{"compound": "a 6-atom Cu cluster on bare monoclinic HfO2(-111)", "system": "unreacted with the surface", "method": "rev-vdW-DF2", "remark": "the same calculation in r2SCAN+rVV10 missed its lab check", "energy of the heaped or upright form less the flat-lying form [eV]": 0.35}
{"compound": "free-standing (-111) slab of monoclinic (P21/c) Hf0.5Zr0.5O2 with 5 cation layers", "system": "alternating Hf/Zr planes, optimized in-plane lattice constants, areas from the as-cut cell, no adsorbates", "method": "r2SCAN+rVV10", "remark": "not checked against measurements", "average Bader charge per cation in cation layer 1 from each surface, both sides averaged [e]": 2.63, "average Bader charge per cation in cation layer 2 from each surface, both sides averaged [e]": 2.66, "average Bader charge per cation in cation layer 3 from each surface, both sides averaged [e]": 2.66}
{"compound": "hexagonal TaN", "space_group": "#187", "system": "random distribution of O on the N sublattice, 6% of N sites, equivalent to 2.9 per 100 total lattice sites", "method": "LDA on PBEsol geometries", "Fermi-level DOS per atom [states/(eV atom)]": 0.065}
{"compound": "am-SiO2 with a surface concentration of 4.1 Si-CH3 moieties per nm²", "system": "intact adsorbed imidazole, surface coverage 0.69 nm⁻²", "method": "r2SCAN on r2SCAN+rVV10 geometries", "remark": "one small patch, and a learned potential made the glass", "vacuum-level shift upon adsorption (vs. the adsorbate-free surface) [eV]": 0.26}
{"compound": "the reaction CHOH* → COH* + H* on Si-terminated TaSi2(10-12)", "method": "harmonic transition-state theory on rev-vdW-DF2", "remark": "this method missed its lab check on barriers; the surface itself rearranges", "log10 k_f(200 °C) in s⁻¹": 7.8, "log10 k_f(300 °C) in s⁻¹": 8.8, "log10 k_f(400 °C) in s⁻¹": 9.6, "base-10 logarithm of the per-site reverse rate constant in s⁻¹ at 300 °C and unit coverages": 7.3}
{"compound": "gas-phase ion-pair formation e⁻ + SiPh(OMe) → Si(OMe)⁺ + Ph⁻ + e⁻", "method": "PBE0-D3(BJ)//ωB97X-D3(BJ)", "remark": "not checked against measurements", "thermodynamic threshold (T = 0 K) [eV]": 9.01}
{"compound": "dissociation of adsorbed O2 into 2 adsorbed O atoms on Rh(211) at an O precoverage of 16.9 nm⁻²", "system": "surface cell area 1.07 nm²", "method": "optB88-vdW//rev-vdW-DF2", "remark": "the same calculation in rev-vdW-DF2 missed its lab check on clean surfaces' barriers; the surface itself rearranges; an adsorbed state may be short-lived; the layer has a lower arrangement that the search missed; may include a further rebuilding of the surface; the layer is metastable; the products may have a lower form, or attract", "reverse reaction barrier with respect to separately adsorbed products [eV]": 0.60}
{"compound": "CH3CNHCH2* dissociation to CH3CNHCH* + H* at the (0001) surface of ruthenium", "method": "rev-vdW-DF2", "r(C···H) of the scissile bond in the transition structure [Å]": 1.57, "ν‡ (magnitude of the imaginary frequency, fixed slab) [1/cm]": 812, "Bader charge on the adsorbate in the transition state (net) [e]": -0.29, "ZPE correction to E_a,fwd [eV]": -0.12}
{"compound": "initially bare Cu(111), after adding 9.1 Cl per nm²", "system": "one impact of a neutral 25 eV Ar atom, incident along the normal, on a line that passes 0.30 Å from Cu 0.5 Å below the top and 1.30 Å from Cu 2.5 Å below the top, slab at 0 K, depths below the host's highest atom, negative above it", "method": "r2SCAN molecular dynamics", "remark": "one trajectory, not a mean", "ΔE_pot(t = 165.8 fs) [eV]": 9.66}
{"compound": "electrode reaction [V(OH)2(H2O)4]⁺ + H⁺ + e⁻ ⇄ [V(OH)(H2O)5]⁺ in aqueous media", "method": "ωB97M-V/SMD//B3LYP-D4 with 12 explicit outer waters", "remark": "the method's mean absolute error on like measurements is 0.19 V", "E° vs SHE [V]": -0.25}
{"compound": "Al(CH3)3(a) → Al(CH3)2(a) + CH3(a), θ-CuAl2(001), Al termination", "method": "optB88-vdW//rev-vdW-DF2", "remark": "the same calculation in rev-vdW-DF2 missed its lab check", "activation energy (E_a) relative to the adsorbed reactant state [eV]": 0.23, "transition-state energy relative to the gas-phase reactant [eV]": -0.80}
{"compound": "gas-phase reaction Hf(OH)4 → Hf(OH)3 + OH", "method": "PBE0-D3(BJ)", "Hf-L bond length in the reactant (L = leaving ligand, bound through O) [Å]": 1.926, "summed Wiberg-Mayer bond order to the departing ligand": 0.98, "relaxed force constant of the cleaved bond, before cleavage [N/m]": 300, "total Bader charge of the departing ligand in the reactant complex [e]": -0.68, "electronic dissociation energy with fragments kept at their geometries in the reactant [kJ mol⁻¹]": 556}
{"compound": "the gas-phase ion-pair formation e⁻ + AlMe3(SMe2) → AlMe2(SMe2)⁺ + CH3⁻ + e⁻", "method": "r2SCAN-D4//ωB97X-D3(BJ)", "remark": "not checked against measurements", "thermodynamic threshold (T = 0 K) [eV]": 8.43}
{"compound": "2H-AlN", "system": "interstitial H next to a missing Al atom (H_i–v_Al), charge -1, spin 1/2, about Cs symmetry, nucleus: N with 3 Al at 1.80 to 1.82 Å, 3.36 Å from the atom with the most spin, mean of 2 alike", "method": "HSE06 hybrid DFT", "¹⁴N isotropic hyperfine coupling constant [MHz]": 4.88, "axial part b of the ¹⁴N hyperfine interaction (A∥ = a_iso + 2b) [MHz]": 2.49, "Voronoi atomic spin population ρ [electrons]": 0.048, "net s-electron spin within the atom's projector augmented-wave sphere [electrons]": 0.002, "atomic p spin population ρ_p (PAW sphere) [electrons]": 0.034}
{"compound": "gas-phase reaction SiH3(NiPr2) + H2O → SiH3(OH) + HNiPr2", "method": "transition-state theory on ωB97M-V//PBE0-D3(BJ)", "remark": "not checked against measurements; the barrier from the reactants' complex may be much higher", "log10 of the pseudo-first-order rate coefficient (s⁻¹) at 200 °C under 100 Pa of the co-reactant": -6.5, "log10 of the pseudo-first-order rate coefficient (s⁻¹) at 300 °C under 100 Pa of the co-reactant": -5.1, "log10 of the pseudo-first-order rate coefficient (s⁻¹) at 400 °C under 100 Pa of the co-reactant": -4.1}
{"compound": "stack of MoS2, WS2 and WS2 (bottom to top) in AbA BcB AbA stacking", "system": "stacking listed bottom to top, anions in uppercase, layers strained to a common in-plane lattice constant", "method": "r2SCAN+rVV10", "remark": "not checked against measurements", "calculated band gap [eV]": 1.03}
{"compound": "CdI2-type HfS2", "system": "Ge substituting for Hf (Ge_Hf)", "method": "HSE06 hybrid DFT", "remark": "a charge may not be stable", "(2+/0) CTL above the VBM [eV]": 0.10, "(2+/0) CTL below the CBM [eV]": 1.74, "(0/-) CTL above the VBM [eV]": 1.20, "(0/-) CTL below the CBM [eV]": 0.63, "(-/2-) CTL above the VBM [eV]": 1.25, "(-/2-) CTL below the CBM [eV]": 0.59}
{"compound": "wurtzite-phase GaN (0001) layer between two grounded B-terminated TiB2 (0001) contacts", "system": "8 cation layers thick, AlB2-type TiB2 strained to match the film, abrupt interfaces, single domain", "method": "r2SCAN+rVV10", "remark": "not checked against measurements; the electrode is strained by up to 5.2%", "mid-film ε_⊥ (vs. bulk clamped to the film's in-plane lattice) [%]": 0.1}
{"compound": "amorphous In-Ga-Zn-O (In:Ga:Zn = 1:1:2)", "system": "O atom (bonded to 1 In and 2 Zn; 3.50 Å from the defect) at interstitial H (charge -1; as H on metal; nearest metals Zn at 1.7 Å, In at 2.0 Å, Zn at 2.5 Å, Ga at 3.1 Å and Zn at 3.1 Å)", "method": "HSE06 on r2SCAN geometries", "remark": "such values missed their lab check; a learned potential made the glass; usually not the lowest form at this charge", "nuclear quadrupole coupling constant C_Q of ¹⁷O [MHz]": 4.64}
{"compound": "β-Si3N4(0001) with 6.0 × 10¹⁴ cm⁻² OH and 6.0 × 10¹⁴ cm⁻² NH", "system": "reaction O-H* + HfCp(NMe2)3 → O-Hf(C5H5)(NMe2)2* + HNMe2 (HfCp(NMe2)3 = (cyclopentadienyl)tris(dimethylamido)hafnium), 1.50 nm² supercell", "method": "r2SCAN+rVV10", "remark": "the slab has a lower form", "d(Hf–O) of the new bond in the product [Å]": 2.04}
{"compound": "SiH3SiH2* decomposition to SiH3* + SiH2* on an Si-terminated PtSi(011) slab with axes labelled so that b < a < c", "method": "rev-vdW-DF2", "remark": "this method missed its lab check", "activation energy (E_a) relative to the adsorbed reactant state [eV]": 0.71}
{"compound": "parallel-stacked MoSe2-on-WSe2 heterobilayer in the AbA BcB configuration", "system": "sites lettered from the bottom, anions in capitals, strained to a common lattice, doped by two symmetric gates, carriers at 300 K, atoms held fixed, steps are vacuum above minus below, each extrapolated to the plane midway between the outermost atoms", "method": "rev-vdW-DF2 with spin-orbit coupling", "remark": "the same calculation in r2SCAN+rVV10 missed its lab check", "out-of-plane potential step at hole sheet concentration p_s = 3×10¹³ cm⁻² [mV]": -205.6, "out-of-plane potential step at hole sheet concentration p_s = 1×10¹³ cm⁻² [mV]": -154.6, "out-of-plane potential step at hole sheet concentration p_s = 0.3×10¹³ cm⁻² [mV]": -115.4, "built-in potential step without free carriers [mV]": -94.3, "electrostatic potential step Δφ at a 2D electron density of 0.3×10¹³ cm⁻² [mV]": -97.4, "electrostatic potential step Δφ at a 2D electron density of 1×10¹³ cm⁻² [mV]": -103.9}
{"compound": "gaseous SiCl2(NH2)2", "system": "name: diaminodichlorosilane", "method": "ωB97X-D3(BJ)", "Hirshfeld charge of the silicon atom [e]": 0.41, "charge on each chlorine atom by Hirshfeld partitioning [e]": -0.14, "Hirshfeld q(NH2) per ligand [e]": -0.06}
{"compound": "reaction H2* → 2 H* on Al/Ni-terminated NiAl(110) precovered with 8.5 O per nm²", "system": "surface cell area 0.94 nm²", "method": "rev-vdW-DF2", "d(H–H) at the saddle point for the bond being cleaved [Å]": 1.27, "ν‡ (magnitude of the imaginary frequency, fixed slab) [1/cm]": 830, "Bader charge on the adsorbate in the transition state (net) [e]": -0.27, "ZPE correction to E_a,fwd [eV]": -0.01}